Within r2SCAN+rVV10, C<sub>12</sub>H<sub>12</sub>N<sub>2</sub>O<sub>8</sub>U (space group P-1) is found to have an average Bader volume per N atom of 15.2 Å^3, an average Bader volume per H atom of 4.5 Å^3, an average Bader volume per U atom of 14.4 Å^3, an average Bader volume per C atom of 8.9 Å^3 and an average Bader volume per O atom of 16.5 Å^3.
Within r2SCAN, La<sub>2</sub>Y<sub>3</sub>Ge<sub>4</sub> (space group P2<sub>1</sub>/c) is found to have a per-atom electron population of the occupied Ge(4s) states of 1.4, a band center ε_4s − E<sub>F</sub> of occupied Ge states of -7.98 eV, a per-atom electron population of the occupied Ge(4p) states of 3.1 and a band center ε_4p − E<sub>F</sub> of occupied Ge states of -1.82 eV.
Within r2SCAN, Fe2Pd6Al (space group Fmmm) is found to have a bulk modulus B<sub>0</sub> of 171 GPa.
BaLaCu<sub>2</sub>Sb<sub>2</sub> (space group P-3m1) was studied in r2SCAN+rVV10, where its reflectance at a wavelength of 450 nm equals 37 %, its reflectance at a wavelength of 550 nm equals 45 %, its reflectance at a wavelength of 633 nm equals 52 % and its reflectance at a wavelength of 650 nm equals 52 %.
Li<sub>4</sub>CuAuSb<sub>2</sub> (space group P-4m2) was studied in HSE06, where its calculated smallest direct band-gap energy E<sub>g</sub>,dir equals 0.61 eV, its bandgap calculated with spin–orbit coupling (SOC) equals 0.13 eV and its calculated lowest direct bandgap including spin-orbit interaction equals 0.44 eV.
Within r2SCAN, Sm<sub>2</sub>Te<sub>4</sub>O<sub>11</sub> (space group C2/c) is found to have a per-atom electron population of the occupied Sm(5d) states of 1.2, a band center ε_5d − E<sub>VBM</sub> of occupied Sm states of -3.24 eV, a per-atom electron population of the occupied Te(5s) states of 1.3, a band center ε_5s − E<sub>VBM</sub> of occupied Te states of -8.02 eV, a per-atom electron population of the occupied Te(5p) states of 1.9 and a band center ε_5p − E<sub>VBM</sub> of occupied Te states of -4.21 eV.
Within r2SCAN, Cs<sub>2</sub>KInH<sub>6</sub> (space group Fm-3m) is found to have a minimum indium–hydrogen bond distance d<sub>min</sub> of 1.96 Å, a minimum potassium–hydrogen bond distance d<sub>min</sub> of 2.62 Å and a minimum cesium–hydrogen bond distance d<sub>min</sub> of 3.26 Å.
InSn<sub>3</sub>Te<sub>4</sub> (space group P4/mmm) was studied in r2SCAN+rVV10, where its In 5s partial density of states at the Fermi level per eV per In atom equals 0.37, its In 5p partial density of states at the Fermi level per eV per In atom equals 0.13, its Sn 5s partial density of states at the Fermi level per eV per Sn atom equals 0.028, its Sn 5p partial density of states at the Fermi level per eV per Sn atom equals 0.071, its Te 5s partial density of states at the Fermi level per eV per Te atom equals 0.011 and its Te 5p partial density of states at the Fermi level per eV per Te atom equals 0.15.